Calculated properties

an isolated pair of neutral Pd atoms, lowest electronic state found, relative to the separate atoms / scalar-relativistic PBE0 (remark: not checked against measurements) / pair potential V(r) at r = 1.4 Å 35.56 eV / pair potential V(r) at r = 1.5 Å 22.12 eV / pair potential V(r) at r = 1.6 Å 13.56 eV / pair potential V(r) at r = 1.8 Å 4.656 eV / pair potential V(r) at r = 2 Å 1.177 eV / pair potential V(r) at r = 2.2 Å -0.397 eV
an isolated pair of neutral Mn and In atoms, lowest electronic state found, relative to the separate atoms / scalar-relativistic r2SCAN (remark: not checked against measurements) / pair potential V(r) at r = 0.7 Å 595.6 eV / pair potential V(r) at r = 0.8 Å 359.6 eV / pair potential V(r) at r = 0.9 Å 230.0 eV / pair potential V(r) at r = 1 Å 151.4 eV / pair potential V(r) at r = 1.1 Å 100.5 eV / pair potential V(r) at r = 1.2 Å 67.17 eV
zirconium–osmium neutral-atom pair in isolation, lowest electronic state found, relative to the separate atoms / scalar-relativistic r2SCAN (remark: not checked against measurements; r2SCAN's free Zr atom has a configuration that isn't the lowest in CCSD(T); lacks spin-orbit coupling, which matters here) / pair potential V(r) at r = 1.8 Å -4.038 eV / pair potential V(r) at r = 2 Å -5.622 eV
nickel–silver neutral-atom pair in isolation, lowest electronic state found, relative to the separate atoms / scalar-relativistic LDA (remark: not checked against measurements) / pair potential V(r) at r = 0.7 Å 583.9 eV / pair potential V(r) at r = 0.8 Å 344.5 eV / pair potential V(r) at r = 0.9 Å 212.3 eV / pair potential V(r) at r = 1 Å 133.1 eV / pair potential V(r) at r = 1.1 Å 83.56 eV / pair potential V(r) at r = 1.2 Å 52.06 eV
antimony–lead neutral-atom pair in isolation, lowest electronic state found, relative to the separate atoms / scalar-relativistic r2SCAN (remark: not checked against measurements; lacks spin-orbit coupling, which matters here) / pair potential V(r) at r = 2 Å 2.979 eV / pair potential V(r) at r = 2.2 Å -0.362 eV / pair potential V(r) at r = 2.4 Å -1.633 eV
an isolated pair of neutral Br and Te atoms, lowest electronic state found, relative to the separate atoms / scalar-relativistic MP2 (remark: not checked against measurements) / pair potential V(r) at r = 1.2 Å 97.07 eV / pair potential V(r) at r = 1.3 Å 65.32 eV / pair potential V(r) at r = 1.4 Å 43.48 eV / pair potential V(r) at r = 1.5 Å 28.31 eV / pair potential V(r) at r = 1.6 Å 17.82 eV / pair potential V(r) at r = 1.8 Å 5.734 eV
carbon–gold neutral-atom pair in isolation, lowest electronic state found, relative to the separate atoms / scalar-relativistic PBE0 (remark: not checked against measurements) / pair potential V(r) at r = 1.1 Å 25.87 eV / pair potential V(r) at r = 1.2 Å 13.93 eV / pair potential V(r) at r = 1.3 Å 6.611 eV / pair potential V(r) at r = 1.4 Å 2.172 eV / pair potential V(r) at r = 1.5 Å -0.443 eV / pair potential V(r) at r = 1.6 Å -1.900 eV
an isolated pair of neutral Sr and Pb atoms, lowest electronic state found, relative to the separate atoms / scalar-relativistic CCSD(T) (remark: not checked against measurements; lacks spin-orbit coupling, which matters here) / pair potential V(r) at r = 1.8 Å 15.21 eV / pair potential V(r) at r = 2 Å 7.754 eV / pair potential V(r) at r = 2.2 Å 3.940 eV / pair potential V(r) at r = 2.4 Å 1.642 eV / pair potential V(r) at r = 2.6 Å 0.179 eV / pair potential V(r) at r = 2.8 Å -0.579 eV
aluminum–ruthenium neutral-atom pair in isolation, lowest electronic state found, relative to the separate atoms / scalar-relativistic MP2 (remark: not checked against measurements) / pair potential V(r) at r = 0.2 Å 10438.3 eV / pair potential V(r) at r = 0.25 Å 6396.4 eV / pair potential V(r) at r = 0.3 Å 4183.2 eV / pair potential V(r) at r = 0.35 Å 2897.8 eV / pair potential V(r) at r = 0.4 Å 2085.1 eV / pair potential V(r) at r = 0.45 Å 1502.4 eV
gallium–iridium neutral-atom pair in isolation, lowest electronic state found, relative to the separate atoms / scalar-relativistic MP2 (remark: not checked against measurements; lacks spin-orbit coupling, which matters here) / pair potential V(r) at r = 1 Å 177.4 eV / pair potential V(r) at r = 1.1 Å 110.4 eV / pair potential V(r) at r = 1.2 Å 68.84 eV / pair potential V(r) at r = 1.3 Å 41.94 eV / pair potential V(r) at r = 1.4 Å 25.03 eV / pair potential V(r) at r = 1.5 Å 14.08 eV
helium–bismuth neutral-atom pair in isolation, lowest electronic state found, relative to the separate atoms / scalar-relativistic MP2 (remark: not checked against measurements) / pair potential V(r) at r = 0.1 Å 10043.8 eV / pair potential V(r) at r = 0.125 Å 6829.1 eV / pair potential V(r) at r = 0.15 Å 4851.9 eV / pair potential V(r) at r = 0.2 Å 2708.1 eV / pair potential V(r) at r = 0.25 Å 1685.5 eV / pair potential V(r) at r = 0.3 Å 1124.7 eV
oxygen–hafnium neutral-atom pair in isolation, lowest electronic state found, relative to the separate atoms / scalar-relativistic CCSD(T) (remark: not checked against measurements) / pair potential V(r) at r = 0.5 Å 842.0 eV / pair potential V(r) at r = 0.6 Å 458.6 eV / pair potential V(r) at r = 0.7 Å 253.3 eV
an isolated pair of neutral Ca and Ba atoms, lowest electronic state found, relative to the separate atoms / scalar-relativistic CCSD(T) (remark: not checked against measurements; less sure, as one determinant describes the pair poorly) / pair potential V(r) at r = 2.4 Å 3.243 eV / pair potential V(r) at r = 2.6 Å 2.312 eV / pair potential V(r) at r = 2.8 Å 1.767 eV / pair potential V(r) at r = 3 Å 1.453 eV / pair potential V(r) at r = 3.25 Å 1.056 eV
strontium–indium neutral-atom pair in isolation, lowest electronic state found, relative to the separate atoms / scalar-relativistic ωB97M-V (remark: not checked against measurements) / pair potential V(r) at r = 0.7 Å 942.4 eV / pair potential V(r) at r = 0.8 Å 569.9 eV / pair potential V(r) at r = 0.9 Å 350.2 eV / pair potential V(r) at r = 1 Å 223.2 eV / pair potential V(r) at r = 1.1 Å 147.5 eV / pair potential V(r) at r = 1.2 Å 100.2 eV
iron–tin neutral-atom pair in isolation, lowest electronic state found, relative to the separate atoms / scalar-relativistic MP2 (remark: not checked against measurements; less sure, as one determinant describes the pair poorly) / pair potential V(r) at r = 0.9 Å 243.8 eV / pair potential V(r) at r = 1.2 Å 65.64 eV / pair potential V(r) at r = 1.3 Å 39.87 eV / pair potential V(r) at r = 1.5 Å 17.23 eV / pair potential V(r) at r = 1.8 Å 3.862 eV
an isolated pair of neutral Cu and Hg atoms, lowest electronic state found, relative to the separate atoms / scalar-relativistic CCSD(T) (remark: not checked against measurements) / pair potential V(r) at r = 1.4 Å 31.84 eV / pair potential V(r) at r = 1.5 Å 20.22 eV / pair potential V(r) at r = 1.6 Å 12.71 eV / pair potential V(r) at r = 1.8 Å 4.723 eV / pair potential V(r) at r = 2 Å 1.449 eV / pair potential V(r) at r = 2.2 Å 0.190 eV